DFT results

hydroxylated α-cristobalite SiO$_2$(101) (single silanols, 4.9 OH/nm²), reaction O-Zr(MeCp)2(OMe)* + NH3 → O-Zr(MeCp)2(NH2)* + MeOH (co-reactant's ligand exchange; following O-H* + Zr(MeCp)2Me(OMe) → O-Zr(MeCp)2(OMe)* + CH4; the grafted Zr is bonded to one O of the surface), in-plane supercell area of 1.63 nm²; rev-vdW-DF2//r2SCAN+rVV10 (remark: not checked against measurements); E$_{ads}$ before reaction (negative = bound): -0.54 eV; net energy change from isolated reactants to isolated products: 0.74 eV; reaction energy ΔE$_r$ before product desorption, referenced to the separated reactants: -0.10 eV; E$_{des}$ of the gas-phase product: 0.84 eV
H-terminated Ge(111) (one H per surface Ge atom), etch step (*Ge)GeHF2 + HF(g) → *GeH + GeHF3(g) (HF breaking the last Ge-Ge back bond), simulation cell of 1.25 nm²; RPBE//r2SCAN+rVV10 (remark: not checked against measurements); E$_{ads}$ of the reactant (negative if bound): -0.14 eV; net energy change from isolated reactants to isolated products: -0.12 eV; reaction energy before product desorption (relative to isolated reactants): 0.04 eV; desorption energy E$_{des}$ of the volatile product: -0.16 eV